wurtzite AlN with Hf on 8.33% of the cation sites and C on 8.33% of the anion sites, stress-free, one quasi-random Al44Hf4C4N44 cell by DFT-r2SCAN (remark: not checked against measurements) => lattice constant a 3.177 Å, lattice constant c 4.952 Å
wurtzite-phase Al0.83Sc0.17N in which 4.17% vacancies on the cation sublattice are compensated by 4.17% vacancies on the nitrogen sublattice, σ = 0, single SQS configuration, Al38Sc8N46 by DFT (LDA) => lattice constant a 3.187 Å, lattice constant c 4.899 Å